## Zr6C4Sb [No. 63]
r2SCAN meta-GGA results
dNN(Zr–C): 2.24 angstrom
dNN(Zr–Sb): 2.83 angstrom

## Ru2GaAl [Fm-3m]
r2SCAN meta-GGA results
dNN(Ru–Al): 2.59 angstrom
dNN(Ru–Ga): 2.59 angstrom

## CoNi6Al [P4/mmm]
r2SCAN meta-GGA results
dNN(Co–Ni): 2.47 angstrom
dNN(Ni–Al): 2.47 angstrom
shortest Ni–Ni distance: 2.47 angstrom

## Li3CuTe2 [No. 72]
r2SCAN meta-GGA results
dNN(Cu–Te): 2.70 angstrom
dNN(Li–Te): 2.74 angstrom

## La8Ir3PtTe4 [No. 166]
r²SCAN+rVV10 results
dNN(La–Ir): 2.92 angstrom
dNN(La–Pt): 2.99 angstrom
dNN(La–Te): 3.27 angstrom

## VNi5Al4 [P4/mmm]
r2SCAN meta-GGA results
dNN(Ni–Al): 2.47 angstrom
dNN(V–Ni): 2.54 angstrom

## SrAgIn3 [No. 63]
r2SCAN meta-GGA results
dNN(Ag–In): 2.70 angstrom
dNN(Sr–In): 3.51 angstrom

## MnGaIrO6 [C2/c]
r²SCAN+U results
dNN(Ir–O): 1.89 angstrom
dNN(Ga–O): 1.95 angstrom
dNN(Mn–O): 1.95 angstrom

## Ra2(NO3)(OH)3 [P-62m]
r2SCAN meta-GGA results
dNN(H–O): 0.97 angstrom
dNN(N–O): 1.25 angstrom
dNN(Ra–O): 2.87 angstrom

## CaPd3Si2 [No. 191]
r2SCAN meta-GGA results
dNN(Pd–Si): 2.47 angstrom
dNN(Ca–Si): 3.24 angstrom

## Ca2Pd2Zn [No. 71]
r2SCAN meta-GGA results
dNN(Pd–Zn): 2.58 angstrom
dNN(Ca–Pd): 3.01 angstrom

## SmTbO2Se [No. 156]
r2SCAN meta-GGA results
dNN(Tb–O): 2.28 angstrom
dNN(Sm–O): 2.33 angstrom
dNN(Tb–Se): 2.99 angstrom

## YScIn2Te4 [No. 10]
r²SCAN+rVV10 results
dNN(Sc–Te): 2.97 angstrom
dNN(Y–Te): 3.06 angstrom
dNN(In–Te): 3.30 angstrom

## Gd2Au5Al10Si2 [No. 139]
r2SCAN meta-GGA results
dNN(Au–Si): 2.40 angstrom
dNN(Au–Al): 2.56 angstrom
dNN(Gd–Si): 3.18 angstrom

## Ca3Au4Sn2 [No. 12]
r2SCAN meta-GGA results
dNN(Au–Sn): 2.72 angstrom
dNN(Ca–Au): 3.08 angstrom

## Na2FeOsO6 [No. 12]
r²SCAN+U results
dNN(Os–O): 1.87 angstrom
dNN(Fe–O): 2.00 angstrom
dNN(Na–O): 2.32 angstrom

## monoclinic Ho2O3
r2SCAN meta-GGA results
dNN(Ho–O): 2.17 angstrom

## Hf4BN2 [No. 63]
r2SCAN meta-GGA results
dNN(Hf–N): 2.21 angstrom
dNN(Hf–B): 2.38 angstrom

## ScRh5Ga4 [No. 123]
r2SCAN meta-GGA results
dNN(Rh–Ga): 2.59 angstrom
dNN(Sc–Rh): 2.73 angstrom

## Ba4RhAuZn2 [P-6m2]
r²SCAN+rVV10 results
dNN(Au–Zn): 2.61 angstrom
dNN(Rh–Zn): 2.61 angstrom
dNN(Ba–Rh): 3.32 angstrom
dNN(Ba–Zn): 3.32 angstrom

## C7H5F2NO2 [P212121]
r²SCAN+rVV10 results
dNN(H–O): 1.00 angstrom
dNN(H–N): 1.02 angstrom
dNN(C–H): 1.08 angstrom
dNN(C–O): 1.25 angstrom
dNN(C–F): 1.34 angstrom
shortest C–C distance: 1.38 angstrom

## Ba8RhCu2 [C2/m]
r²SCAN+rVV10 results
shortest Cu–Cu distance: 2.43 angstrom
dNN(Ba–Rh): 2.98 angstrom
dNN(Ba–Cu): 3.26 angstrom

## Zr2FeRh [No. 225]
r2SCAN meta-GGA results
dNN(Zr–Fe): 2.81 angstrom
dNN(Zr–Rh): 2.81 angstrom

## CaHfZr2N4 [Imma]
r2SCAN meta-GGA results
dNN(Zr–N): 2.24 angstrom
dNN(Hf–N): 2.29 angstrom
dNN(Ca–N): 2.36 angstrom